PET-OMAD-S (machine-learned potential) predicts that CaLaSe2 in P4/mmm has a lowest optical phonon at the zone centre (negative if imaginary) of 69.03 cm⁻¹.